* Ba2AgCu (space group R3m), -2% biaxial strain in the (11-20) plane: DFT (r2SCAN) relative change in the (11-20) interplanar spacing 1.349 %
* ordered Ga2.5Al0.5NP2 (space group P3m1), -1.6% biaxial strain in the (11-20) plane: DFT (r2SCAN) relative change in the (11-20) interplanar spacing 1.161 %
* AgAlS2 (silver aluminum sulfide) (space group P3m1), -1.6% biaxial strain in the (11-20) plane: hybrid DFT (HSE06) relative change in the (11-20) interplanar spacing 1.327 %
* NiGaO3 (space group P63/mmc), +1% biaxial strain in the (11-20) plane: DFT-PBEsol relative change in the (11-20) interplanar spacing -1.202 %
* ordered In0.8Ga0.2P0.6Sb0.4 (space group R3m), -0.8% biaxial strain in the (11-20) plane: DFT (r2SCAN) relative change in the (11-20) interplanar spacing 0.649 %
* wurtzite CdSe (space group P63mc), -0.5% biaxial strain in the (11-20) plane: DFT (r2SCAN) relative change in the (11-20) interplanar spacing 0.570 %
* WZ indium phosphide, -0.8% biaxial strain in the (11-20) plane: DFT (r2SCAN) relative change in the (11-20) interplanar spacing 0.588 %
* GeBi2SeTe3 (space group R3m), +3.6% biaxial strain in the (11-20) plane: r2SCAN+rVV10 relative change in the (11-20) interplanar spacing -1.768 %
* ordered Mg0.5Hg0.5Se0.75Te0.25 (space group R3m), +2% biaxial strain in the (11-20) plane: DFT (r2SCAN) relative change in the (11-20) interplanar spacing -1.806 %
* Be2Zn3Se4Te (space group R3m), -2% biaxial strain in the (11-20) plane: hybrid DFT (HSE06) relative change in the (11-20) interplanar spacing 1.421 %
* Nb2V3Al (space group R-3m), +2.4% biaxial strain in the (11-20) plane: DFT (r2SCAN) relative change in the (11-20) interplanar spacing -2.508 %
* wurtzite gallium phosphide, +3% biaxial strain in the (11-20) plane: DFT (r2SCAN) relative change in the (11-20) interplanar spacing -1.275 %
* MgCdSnS3 (space group P3m1), -0.5% biaxial strain in the (11-20) plane: hybrid DFT (HSE06) relative change in the (11-20) interplanar spacing 0.446 %
* wurtzite cadmium sulfide (space group P63mc), +0.5% biaxial strain in the (11-20) plane: DFT (r2SCAN) relative change in the (11-20) interplanar spacing -0.573 %
* MgAgCl3 (space group P-31m), +2.4% biaxial strain in the (11-20) plane: DFT (r2SCAN) relative change in the (11-20) interplanar spacing -1.566 %
* NaLiCdO2 (space group P3m1), -1.5% biaxial strain in the (11-20) plane: DFT (r2SCAN) relative change in the (11-20) interplanar spacing 1.153 %
* Co3N (space group P6322), -1.5% biaxial strain in the (11-20) plane: DFT-PBEsol relative change in the (11-20) interplanar spacing 1.552 %
* ordered In0.4Ga0.6P0.6As0.4 (space group R3m), +0.5% biaxial strain in the (11-20) plane: DFT (r2SCAN) relative change in the (11-20) interplanar spacing -0.292 %
* AlB2-type chromium diboride (space group P6/mmm), +0.75% biaxial strain in the (11-20) plane: DFT (r2SCAN) relative change in the (11-20) interplanar spacing -0.264 %
* In2S3 (space group R-3c), -1% biaxial strain in the (11-20) plane: hybrid DFT (HSE06) relative change in the (11-20) interplanar spacing 1.004 %
* ordered Cd0.2Hg0.8Se0.2Te0.8 (space group R3m), +1.5% biaxial strain in the (11-20) plane: DFT (r2SCAN) relative change in the (11-20) interplanar spacing -1.390 %
* SiC (silicon carbide) (space group P3m1), -1.5% biaxial strain in the (11-20) plane: hybrid DFT (HSE06) relative change in the (11-20) interplanar spacing 0.522 %
* beta-tellurium trioxide, -3% biaxial strain in the (11-20) plane: DFT (r2SCAN) relative change in the (11-20) interplanar spacing 1.017 %
* Sr2PdCu (space group R3m), -1% biaxial strain in the (11-20) plane: DFT (r2SCAN) relative change in the (11-20) interplanar spacing 0.619 %